According to GGA-PBEsol, zircon-type lutetium orthovanadate (I4<sub>1</sub>/amd) (-1% uniaxial strain along [110]) has an energy difference ΔE with respect to the unstrained lattice of 0.316 meV atom⁻¹ and a stress along the uniaxial loading direction (positive for tension) of -0.766 GPa. At the GGA-PBEsol level, tetragonal NbIr (P4/mmm) (-1% uniaxial strain along [001]) (remark: doubtful) shows an energy difference ΔE with respect to the unstrained lattice of 1.731 meV atom⁻¹. According to PET-OMat-S (machine-learned potential), hexagonal titanium (Ti) (P6/mmm) (+3.6% shear strain between [11-20] and [1-100]) has an energy difference ΔE with respect to the unstrained lattice of 3.801 meV atom⁻¹ and a shear stress of 1.979 GPa. At the r2SCAN+rVV10 level, trigonal HfSnSe<sub>4</sub> (P-3m1) (+1% biaxial strain in the (0001) plane) shows an energy difference ΔE with respect to the unstrained lattice of 2.262 meV atom⁻¹ and an average in-plane stress (tensile positive) of 1.387 GPa.